[HISS] Hf2NiGeSi in C2/m, (010) surface, 7.7 Å film (remark: doubtful: it includes the strain energy of another functional's geometry): surface energy = 2.55 J/m²
[HSE] LaSc5Zn4 in P4/mmm, (101) slab, 13.1 Å film (remark: doubtful: it includes the strain energy of another functional's geometry): surface energy = 1.37 J/m²
[vdW-DF-cx] BaRhPd2Ga4 in R-3m, (11-20) slab, 10.6 Å film (remark: doubtful: it includes the strain energy of another functional's geometry): surface energy = 1.15 J/m²
[GGA-PBEsol] C14 Laves phase YbCd2, (10-10) slab, 5.1 Å film: surface energy = 0.86 J/m²
[r²SCAN] WMoGe2 in P-6m2, (11-20) slab, 6.3 Å film: surface energy = 2.19 J/m²
[r²SCAN] SrZnO2 in Pnma, (010) surface, 6.6 Å film: surface energy = 1.08 J/m²
[PET-MAD-S 1.6 (machine-learned potential)] Ru3ZnSi2 in P4/mmm, (101) slab, 11.1 Å film: surface energy = 2.58 J/m²
[r²SCAN] BaInAs in Pnma, (100) slab, 7.8 Å film: surface energy = 0.74 J/m²